DFT results

Crystal  Symmetry  Case  Method  Remark  Result
SrCrF6  No. 166  (11-20) slab, 7.1-Å-thick slab  HSE06  -  highest spin moment of any atom 1.956 Bohr magnetons
Nb5Mo4  No. 164  (0001) slab, 8.3-Å-thick slab  HSE12  doubtful: it includes the strain energy of another functional's geometry  γ_surf 2.84 J/m²